Calculated properties

AgMg₄Zn (Cmmm) by DFT-LDA (remark: doubtful: the cell and its end members may not have kept one structure) → energy of mixing ΔE_mix (reference states: AgZn₅ and AgMg₅, both in space group P-62m) -16.04 meV per atom